rVV10 run on Sc5N4 (space group R-3m, #166) finished: cell volume per atom = 13 A^3/atom